DFT results

| Crystal | Method | Remark | Result |
|---|---|---|---|
| crystalline Ta3W on amorphous ZrO2 | r2SCAN | a learned potential made the glass | workfunction of the detached gate metal 3.810 eV; W_sep (unrelaxed) 3.443 J/m2 |
| interface between Cr and a-Al2O3 | r2SCAN | a learned potential made the glass | workfunction of the detached gate metal 3.959 eV; W_sep (unrelaxed) 2.807 J/m2 |
| interface between Ga3Ta and a-HfSiO4 | r2SCAN | a learned potential made the glass | workfunction of the detached gate metal 4.353 eV; W_sep (unrelaxed) 0.367 J/m2 |
| interface between CaTi and a-ZrO2 | r2SCAN | a learned potential made the glass | workfunction of the detached gate metal 3.008 eV; W_sep (unrelaxed) 3.898 J/m2 |
| interface between Cd3Pd and a-HfO2 | r2SCAN | a learned potential made the glass | workfunction of the detached gate metal 3.874 eV; W_sep (unrelaxed) 0.747 J/m2 |
| interface between InZn and a-Al2O3 | r2SCAN | a learned potential made the glass | workfunction of the detached gate metal 3.999 eV; W_sep (unrelaxed) 0.544 J/m2 |
| crystalline Mo3TaC4 on amorphous ZrO2 with 7 O/nm² between them | r2SCAN | a learned potential made the glass | workfunction of the detached gate metal 5.736 eV |
| interface between Nb3In and a-ZrO2 | r2SCAN | a learned potential made the glass | workfunction of the detached gate metal 3.997 eV; W_sep (unrelaxed) 1.819 J/m2 |
| interface between Ti and a-HfSiO4 | r2SCAN | a learned potential made the glass | workfunction of the detached gate metal 3.510 eV; W_sep (unrelaxed) 3.519 J/m2 |
| crystalline Ti3NbN4 on amorphous HfSiO4 with 4.5 O/nm² between them | r2SCAN | a learned potential made the glass | workfunction of the detached gate metal 5.861 eV |
| interface between Au3Ta and a-HfSiO4 | r2SCAN | a learned potential made the glass | workfunction of the detached gate metal 4.647 eV; W_sep (unrelaxed) 0.361 J/m2 |
| interface between HfMo and a-HfO2 | r2SCAN | a learned potential made the glass | workfunction of the detached gate metal 3.584 eV; W_sep (unrelaxed) 3.697 J/m2 |
| interface between crystalline V3TaN4 and a-HfO2, interfacial oxygen 4.5 nm⁻² | r2SCAN | a learned potential made the glass | workfunction of the detached gate metal 5.973 eV |
| interface between Ru3Co and a-ZrO2 | r2SCAN | a learned potential made the glass | workfunction of the detached gate metal 4.557 eV; W_sep (unrelaxed) 2.131 J/m2 |
| interface between crystalline Pt3Nb and a-HfO2 | r2SCAN | a learned potential made the glass | workfunction of the detached gate metal 4.680 eV; W_sep (unrelaxed) 3.046 J/m2 |
| interface between crystalline NbZrN2 and a-ZrO2, interfacial oxygen 2 nm⁻² | r2SCAN | a learned potential made the glass | workfunction of the detached gate metal 4.641 eV; W_sep (unrelaxed) 3.861 J/m2 |
| interface between crystalline W3Zr and a-ZrO2 | r2SCAN | a learned potential made the glass | workfunction of the detached gate metal 3.940 eV; W_sep (unrelaxed) 3.268 J/m2 |
| interface between Ti3Ta and a-HfO2 | r2SCAN | a learned potential made the glass | workfunction of the detached gate metal 3.635 eV; W_sep (unrelaxed) 3.804 J/m2 |
| interface between largely disordered BeRu and a-ZrO2, interfacial oxygen 4.5 nm⁻² | r2SCAN | a learned potential made the glass | workfunction of the detached gate metal 5.077 eV |
| Cu3Lu on amorphous ZrO2 | r2SCAN | a learned potential made the glass | workfunction of the detached gate metal 3.274 eV; W_sep (unrelaxed) 2.815 J/m2 |
| MnSi3 on amorphous HfO2 | r2SCAN | a learned potential made the glass | workfunction of the detached gate metal 4.714 eV; W_sep (unrelaxed) 1.767 J/m2 |
| interface between crystalline Mg3Mo and a-ZrO2 | r2SCAN | a learned potential made the glass | workfunction of the detached gate metal 3.533 eV; W_sep (unrelaxed) 2.668 J/m2 |
| crystalline Os on amorphous ZrO2 with 2 O/nm² between them | r2SCAN | a learned potential made the glass | workfunction of the detached gate metal 5.591 eV; W_sep (unrelaxed) 1.481 J/m2 |
| interface between crystalline Mo3NbN4 and a-HfO2, interfacial oxygen 2 nm⁻² | r2SCAN | a learned potential made the glass | workfunction of the detached gate metal 4.872 eV; W_sep (unrelaxed) 3.509 J/m2 |